Compound; Symmetry; Functional; Remark; Result
ThB12H12; Cc; r²SCAN; -; net magnetic moment μ 0.00 μB/atom
VCu2Au3; P4/mmm; r²SCAN; -; average volume per atom 15.1 Å³/atom
Mn2O4B; P2_1/c; r²SCAN+U; -; "average QTAIM charge of Mn 1.71 e; average QTAIM charge of B 2.41 e; average QTAIM charge of O -1.46 e"
ZnNb2Ti; P4mm; r²SCAN; -; "colour parameter L* 80; a* 2; CIELAB b* 0.00; CIELAB chroma 2"
Ru18Ni2Ti9B8; P4/mbm; r²SCAN; -; "μ_0M_s 0.092 T; spin polarisation at the Fermi level -4 %"
Hf2MnS4; C2/m; r²SCAN; -; net magnetic moment μ 0.00 μB/atom
DySI; Pmmn; r²SCAN+rVV10; -; average volume per atom 33.8 Å³/atom
InAu11Ca; C2/m; r²SCAN; -; "NN Au–Au separation 2.75 Å; Au–In nearest-neighbor distance 2.76 Å; Ca–Au nearest-neighbor distance 3.28 Å"
Zn9Ni2Sr3; Immm; r²SCAN; -; E_form -0.19 eV per atom
Mo2Ti3Zr; P4/mmm; r²SCAN; -; "average QTAIM charge of Zr 0.18 e; average QTAIM charge of Ti 0.86 e; average QTAIM charge of Mo -1.39 e"
YBa2Se3; C2/m; r²SCAN+rVV10; -; ⟨ε_2^inter⟩ (800–2500 nm) 1.4
Ca5CdO6; C2/m; r²SCAN; -; electronic band gap at the r2SCAN level without SOC 3.86 eV
Ca3Ir4Sn13; Pm-3n; r²SCAN; metallic, and in good metals electrons carry most of the heat; "K/G 2.52; longitudinal sound velocity 3.89 km s⁻¹; transverse speed of sound 1.98 km s⁻¹; mean sound velocity v_m 2.22 km s⁻¹; Debye temperature θ_D 232 K; κ_min 0.54 W/(m·K)"
ScMnN2; C2/m; r²SCAN shifted to the HSE06 gap; -; "refractive index at 589 nm for light polarized along b 3.44; index of refraction at 589 nm for light polarized 39° from the c-axis 3.45; principal refractive index at 589 nm (23° from a) 3.87"
K2Ca(SO4)2·H2O; P21/m; r²SCAN; -; energy separation between the two highest valence bands 0.00 eV
Sr5In; C2/m; r²SCAN; -; average volume per atom 48.6 Å³/atom